Computed values

rutile tin dioxide, aluminum on the tin site, lowest-energy structure taken separately for each charge
functional: hybrid DFT (HSE06)
remark: not checked against measurements
relaxation volume in charge state 0: -6.8 Å3

amorphous InGaZnO4 of low density (4.75 g/cm³), Zn atom (bonded to 4 O; 3.77 Å from the defect) at an O vacancy holding two H (charge +2; as one H on metal and a hydroxyl; the missing O was bonded to 2 In and 1 Ga; nearest metals Ga at 1.7 Å, In at 2.0 Å, In at 2.4 Å, Ga at 3.3 Å and Zn at 3.8 Å)
functional: LAK on r²SCAN geometries
remark: such values missed their lab check; a learned potential made the glass
⁶⁷Zn quadrupolar coupling constant C_Q: -26.7 MHz

alpha-quartz silica, complex of copper in an interstitial position and nitrogen on the oxygen site, charge +1, spin 1/2, about C1 symmetry, nucleus: O with 2 Si at 1.67 to 1.68 Å and 1 Cu at 1.93 Å, 1.93 Å from the atom with the most spin
functional: r²SCAN on HSE06 geometries
remark: in a test radical the isotropic part was over 25% off the all-electron value
¹⁷O A_iso: -11.3 MHz
electron–nuclear dipolar coupling constant T for ¹⁷O (A∥ = A_iso + 2T): -3.97 MHz

diamond (carbon), complex of hydrogen in an interstitial position and a native carbon interstitial, charge -1, Cs symmetry, atom: the defect's C, with 1 H and 3 C as neighbours
functional: DFT (r2SCAN)
highest single-atom vibrational wavenumber with all other atoms frozen: 1426 1/cm
middle principal Einstein frequency of the atom with the rest of the lattice held fixed: 1267 1/cm
ν̃_E (softest axis, all other atoms fixed): 1200 1/cm

HfZrO4 (space group Pc), Al on Hf's site next to a vacancy of O, polar orthorhombic phase, Hf and Zr in alternate (001) planes, charge +2, spin 1/2, on the O site with 2 Hf and 2 Zr at a mean 2.19 Å, about C1 symmetry, nucleus: Hf with 7 O at 2.05 to 2.29 Å, 3.75 Å from the atom with the most spin
functional: hybrid DFT (HSE06)
remark: the isotropic part lacks core polarization
principal component of A(¹⁷⁷Hf) with the smallest absolute value: -5.36 MHz
¹⁷⁷Hf HFC principal value A_ii (second largest in magnitude): -6.09 MHz
¹⁷⁷Hf principal hyperfine coupling constant (largest in magnitude): -6.16 MHz

loss of H⁺ from [RuF(OH)(H₂O)₄]²⁺ to form [RuF(OH)₂(H₂O)₃]⁺ in aqueous solution
functional: ωB97M-V/SMD//B3LYP-D4 with 12 explicit outer waters
remark: this method missed its lab check; the method's mean absolute error on like measurements is 1.6 log units
acid ionization constant (pK_a) at 25 °C: 0.1
Δ_rG° at 25 °C: 0.5 kJ mol⁻¹

Cl adatom on a freestanding 1T-phase SnSe₂ monolayer
functional: hybrid DFT (HSE06)
remark: such sites, shapes and spins missed their lab check
net magnetic moment from spin at q = +1: 0.0 μB
shortest Cl–Se bond length, charge state +1: 2.14 angstrom
elevation of the chlorine atom above the sheet's outer plane of atoms with charge +1: 2.05 angstrom
net Bader charge of Cl in the +1 charge state: -0.28 e
net magnetic moment from spin at q = 0: 1 μB
shortest Cl–Se bond length, charge state 0: 2.33 angstrom

tungsten mononitride (space group Pm-3m, no. 221), lithium on the tungsten site, element-rich limits at μ_i = μ_i(pure element) or where a vacancy formation energy reaches zero, other compounds neglected
functional: optB86b-vdW on r²SCAN geometries
remark: not checked against measurements
E_sol(Li), W-rich, μ_Li = E_bulk(Li): 1.60 eV
E_sol(Li), N-rich, μ_Li = E_bulk(Li): 0.52 eV

silicon, substitutional hafnium, lowest-energy structure taken separately for each charge
functional: DFT (r2SCAN)
principal value of the isotropic elastic dipole tensor, P, for q = 0 (positive = expansive): 8.9 eV

the reaction Ti(CH3CH(CH3)O)3N* → Ti(CH3CH(CH3)O)3* + N* on N/Ti-terminated TiN(100)
functional: RPBE//rev-vdW-DF2
remark: this method puts whole depositions too far uphill
ΔE of reaction with adsorbates at infinite separation: 1.92 eV

Ru(0001)-(1×1)-H with H in all fcc hollows, C atom (bonded to 2 H and 2 C; one of 2 alike) of intact adsorbed 3-hexyne, surface coverage 0.99 nm⁻²
functional: r²SCAN ΔSCF on r²SCAN+rVV10 geometries
remark: not checked against measurements; at best metastable, as a reacted form is lower; a bond of the surface opens
core-level C 1s binding-energy shift (relative to C bonded to 2 H and 2 C in gaseous hexyne, after adding the adsorbate-free surface's work function): -1.78 eV
initial-state part of the C 1s shift (relative to C bonded to 2 H and 2 C in gaseous hexyne, after adding the adsorbate-free surface's work function): 0.58 eV
final-state (screening) part of the C 1s shift (relative to C bonded to 2 H and 2 C in gaseous hexyne, after adding the adsorbate-free surface's work function): -2.36 eV

La₃B₂N₄ (space group Immm, no. 71), r2SCAN-relaxed structure, a < b < c
functional: r²SCAN with spin–orbit coupling + Boltzmann transport with a constant mean free path
remark: the same calculation in r2SCAN missed its lab check; a component's sign depends on the scattering that is assumed; so anisotropic that a polycrystal's value can lie far from the mean
normal Hall coefficient at 295 K (low field along a, negative for n-type conduction): -22.4 ×10⁻¹⁰ m³/C
ordinary R_H at 295 K (H ∥ b, low-field limit, negative if electron-like): 7.59 ×10⁻¹⁰ m³/C
normal Hall coefficient at 295 K in a weak magnetic field parallel to c (negative for n-type conduction): 3.99 ×10⁻¹⁰ m³/C
ordinary ⟨R_H⟩ (295 K, B → 0, orientation average): -3.60 ×10⁻¹⁰ m³/C

zinc-blende silicon carbide, lanthanum on the silicon site, charge state q = 0, spin S = 1/2, defect density 1×10²⁰ cm⁻³
functional: HSE06 (partly with r²SCAN force constants) + T-matrix and Boltzmann transport
remark: the same calculation in r2SCAN missed its lab check; leaves out scattering by the defect's spin or reorientation; from a small supercell, whose images affect the defect strongly
average phonon-defect scattering rate at 2 THz due to the mass difference only: 1.4 ns⁻¹
average phonon-defect scattering rate at 3 THz due to the mass difference only: 13 ns⁻¹
average phonon-defect scattering rate at 4 THz due to the mass difference only: 120 ns⁻¹
average phonon-defect scattering rate at 6 THz due to the mass difference only: 240 ns⁻¹
average phonon-defect scattering rate at 8 THz due to the mass difference only: 75 ns⁻¹
average phonon-defect scattering rate at 12 THz due to the mass difference only: 61 ns⁻¹

Hf(NH)I* → HfNI* + H* on Hf/N-terminated HfN(100)
functional: RPBE//rev-vdW-DF2
remark: this method puts whole depositions too far uphill; the program warned about an electronic state
ΔE of reaction with adsorbates at infinite separation: 0.33 eV

metal–ferroelectric–metal stack (P4mm BaTiO₃ (001) film, TiC (001) electrodes, short-circuited), 16 cation planes thick, ending in TiO2 below and BaO above, rock-salt TiC strained to fit the film, abrupt single-domain model, polarized toward the top interface, planes counted from the interface that the polarization points away from
functional: r²SCAN+rVV10
remark: not checked against measurements; the electrode is strained by up to 8.2%
N(E_F) in cation plane 1: 0.091 per eV per cation
N(E_F) in cation plane 2: 0.0016 per eV per cation
N(E_F) in cation plane 3: 0.0046 per eV per cation
N(E_F) in cation plane 4: 7.9e-05 per eV per cation
N(E_F) in cation plane 5: 0.00023 per eV per cation
N(E_F) in cation plane 6: 3.9e-06 per eV per cation

CH₃CH₂CH₃_ads → CH₃CH₂CH₂_ads + H_ads on silicon-terminated Mo₃Si(110)
functional: harmonic transition-state theory on RPBE//rev-vdW-DF2
remark: the barrier may be too low, as DFT didn't follow the whole path
base-10 logarithm of the per-site reverse rate constant in s⁻¹ at 300 °C and unit coverages: 5.4
log10 γ at 300 °C, γ = reaction probability per gas-surface collision: -16.8